{"compound": "oxygen vacancy in TiN(001)/m-HfO₂(010)/TiN(001) stack with 7.5 extra O atoms per nm²", "system": "4.5 angstrom from the electrode's outer atomic plane at interface no. 2, inside monoclinic HfO₂, bonding partners 4 Hf, 9.4×10¹³ per square centimetre", "method": "r2SCAN", "remark": "one site in one model; includes a wider rearrangement of the stack; only its sign was checked against measurements", "ΔΦ_e, positive for increasing effective work function [eV]": -0.60}